Calculated properties

Calculations on Li at the Zn position in Ca₃Cu₂Zn₂Sb₄ (space group #164) (1 in 6) with r2SCAN meta-GGA yield a lattice parameter a of 4.434 Å, a unit cell dimension c of 15.68 Å, an average nearest-neighbor distance at the 4-coordinate dopant site of 2.738 Å and a ΔV_atom/V_atom of -0.172 %.
Calculations on a (100)-oriented Ba₂Y₂Bi₂S surface (space group #139) (5.2 Å film) with PET-OMat-S (machine-learned potential) yield a specific surface energy of 0.42 J/m^2.
Calculations on P substituting for O in alpha-TeO2 (space group P41212) (6.25% P) with r2SCAN+rVV10 yield a net spin magnetisation per cell of 1 μB and a largest local spin magnetic moment μ_spin of 0.474 μB.
Calculations on a neutral B interstitial in PdCu4 (space group C2/m) (30-atom cell, Pd-rich) with HSE06 hybrid DFT (remark: doubtful: it includes the strain energy of another functional's geometry) yield an E_f of 1.66 eV.
Calculations on Mo substituting for Ag in AgInTe2 (space group I-42d) (1 in 8) with DFT-LDA yield a theoretical occupied-unoccupied gap of 0.000 eV.
Calculations on Zr at the Y position in YCo₂Ga₂ (space group #67) (1 in 6) with HSE06 hybrid DFT yield a D(E) averaged from about 0.4 eV below to about 0.4 eV above EF of 0.423 states/eV per atom.
Calculations on a neutral Cu interstitial defect in FrLiPo (space group #129) (24-atom cell) with DFT (PBEsol) (remark: doubtful) yield a net spin magnetisation per cell of 0.000 μB and a largest local spin magnetic moment μ_spin of 0.000 μB.
Calculations on the (110) surface of Ag2SiAs2 (space group I-42d) (14.4 Å film) with r2SCAN+D3(BJ)-ATM yield a VBM depth below vacuum of 5.03 eV.